First-principles data

formula	symmetry	method	computed band gap [eV]
MgZrTe2	P6_3/mmc, no. 194	mBEEF	0.36
Y3Ir2AgIn3	P-62m, no. 189	HSE12s	0.00